Simulation summary

compound & symmetry & case & theory & remark & ¹⁷O HFC principal value Aii (lowest in magnitude) [MHz] & principal component of A(¹⁷O) with the second-largest magnitude [MHz] & largest-magnitude principal value of the ¹⁷O hyperfine tensor [MHz] & A_iso^core(¹⁷O) [MHz] \\
\hline
alpha-quartz SiO2 & No. 154 & silicon self-interstitial, charge +3, spin 1/2, about C1 symmetry, nucleus: O with 2 Si at 1.60 to 1.64 Å, 3.02 Å from the atom with the most spin & HSE06 & this charge is never the stable one & -23.6 & -23.8 & -35.8 & 2.62 \\